{"formula": "calcium zinc tin nitride (CaZnSnN2)", "sg": "R-3m", "xc": "DFT (r2SCAN)", "calculated smallest direct gap [eV]": 1.58}
{"formula": "ZnIn2P2Te", "sg": "P-3m1", "xc": "hybrid DFT (HSE06)", "calculated smallest direct gap [eV]": 0.71}
{"formula": "strontium hafnium tin sulfide (SrHfSnS5)", "sg": "P21/m", "xc": "DFT (r2SCAN)", "calculated smallest direct gap [eV]": 1.20}
{"formula": "wurtzite LiBr", "xc": "hybrid DFT (HSE06)", "calculated smallest direct gap [eV]": 6.15, "lab value": "LiBr (NaCl structure, Fm-3m): band gap 7.95 eV"}
{"formula": "yttrium molybdenum oxide (Y2MoO7)", "sg": "P21212", "xc": "r2SCAN+rVV10", "calculated smallest direct gap [eV]": 1.40}
{"formula": "Rb2Ba3Fe4WO13", "sg": "P63mc", "xc": "r2SCANh", "calculated smallest direct gap [eV]": 3.25, "D_calc [g/cm³]": 5.69, "energy relative to competing phases [meV atom⁻¹]": 40}
{"formula": "ordered ZnSn0.5Ge0.5P2", "sg": "I-4", "xc": "hybrid DFT (HSE06)", "calculated smallest direct gap [eV]": 2.01}
{"formula": "Cr2Ti3SiO10", "sg": "C2", "xc": "hybrid DFT (HSE06)", "calculated smallest direct gap [eV]": 2.52, "D_calc [g/cm³]": 3.85, "energy relative to competing phases [meV atom⁻¹]": 59}